Computed values

C16H14Cl2Cu2N2O2 [P21/c]
functional: r²SCAN+rVV10
occupation n_2p per C atom: 2.8
barycentre of the filled part of the C 2p band referenced to the valence band edge Ev: -5.42 eV
occupation n_2p per O atom: 4.6
barycentre of the filled part of the O 2p band referenced to the valence band edge Ev: -3.49 eV
occupation n_3p per Cl atom: 5.7
barycentre of the filled part of the Cl 3p band referenced to the valence band edge Ev: -2.27 eV

KPbPtBr6 [P1]
functional: r²SCAN+rVV10
hull distance: 69 meV/atom
E_coh: 3.02 eV atom⁻¹
mass density: 5.69 g/cm3
formation energy with SOC: -0.874 eV atom⁻¹

Nb5Rh [Cmmm]
functional: r2SCAN meta-GGA
reflectance at a wavelength of 450 nm: 59 %
reflectance at a wavelength of 550 nm: 67 %
reflectance at a wavelength of 633 nm: 71 %
reflectance at a wavelength of 650 nm: 71 %

PdAg4Au [C2/m]
functional: r2SCAN meta-GGA
elastic stiffness constant C46: -0.4 GPa

TiAuZn [P-62m]
functional: r2SCAN meta-GGA
mean Bader atomic volume of titanium: 11.1 Å³
mean Bader atomic volume of gold: 22.9 Å³
mean Bader atomic volume of zinc: 14.3 Å³

InBS2 [R-3m]
functional: r2SCAN meta-GGA
main component Vzz of the EFG tensor at In: -6.42 ×10²¹ V/m²
EFG asymmetry (In): 0.62
In NQCC (absolute value): 120 MHz
frequency of the uppermost In NQR line: 19.3 MHz
main component Vzz of the EFG tensor at B: 0.51 ×10²¹ V/m²
EFG asymmetry (B): 0.51

Ca2AgSn [Fm-3m]
functional: r2SCAN meta-GGA
average volume per atom: 26.5 Å^3/atom

NaGeNbO5 [P21/c]
functional: r2SCAN meta-GGA
dE_g/dP: 5.8 meV/GPa
calculated V(dE_g/dV): -0.42 eV
calculated volume deformation potential of the minimum direct band gap: -0.42 eV
bulk modulus B: 73.5 GPa

Na3AuIn2 [Fd-3m]
functional: r2SCAN meta-GGA
bandgap calculated with spin–orbit coupling (SOC): 0.00 eV

Pd2Cu3Au3 [Immm]
functional: r2SCAN meta-GGA
unscreened Drude ħω_p: 6.49 eV
lowest of the three principal unscreened plasma energies: 6.16 eV
−ε′/ε″ (633 nm): 0.74
αs (opaque sample): 30 %
luminous transmittance of a 10 nm thick film: 31 %
hyperbolic bandwidth: 0.00 eV

ordered LiMg0.5Zn0.5F3 [R3]
functional: r²SCAN + SOC
spin splitting of the valence band: 2 meV
spin-splitting energy ΔE (CB): 0.00 meV

ordered Rb1.5K0.5BeF4 [P-3m1]
functional: r2SCAN meta-GGA
electron band mass: 0.54 m_e